DFT results

According to HSE06 ΔSCF on r2SCAN+rVV10 geometries, a surface Hf atom (bonded to 6 O, and to Cl of the adsorbate; 1.8 Å below the adsorbate-free surface's top heavy atom; one of 2 alike) beside intact adsorbed SiCl4 on monoclinic HfO2(-111) hydroxylated to 2.3 bridged and 2.3 terminal OH groups/nm² (coverage 0.76 × 10¹⁴ cm⁻²) (remark: its lab check passed, but had no case like this; at best metastable, as a reacted form is lower; less sure for a transition metal in a compound) has a Hf 4f7/2 core-level shift with respect to the substrate line of 0.07 eV.